DFT results

DFT (PBEsol) predicts that Al1 B1 Ga4 Ir4 (space group #12) has a Debye temperature derived from elastic moduli of 295.4 K. AM05 gives Ca2 P2 Sr1 (space group #164) a Debye temperature derived from elastic moduli of 319.7 K. DFT (PBEsol) predicts that ordered MgSe0.5Te0.5 (space group #166) has a Debye temperature derived from elastic moduli of 331.3 K. MACE-MPA-0 (machine-learned potential) predicts that Hf2 O8 Pb1 Sn1 (space group #5) (remark: doubtful) has a Debye temperature derived from elastic moduli of 298.3 K. DFT (PBEsol) gives Cd7 S3 Te4 (space group #44) a Debye temperature derived from elastic moduli of 179.6 K. PET-OMat-S (machine-learned potential) predicts that Al1 Cr1 Cu2 O4 (space group #12) has a Debye temperature derived from elastic moduli of 530.3 K. DFT (PBEsol) gives Au1 Cu1 Mg1 Y1 (space group #216) a Debye temperature derived from elastic moduli of 201.5 K. DFT (PBEsol) gives K1 O2 Tl1 (space group #164) a Debye temperature derived from elastic moduli of 270.1 K.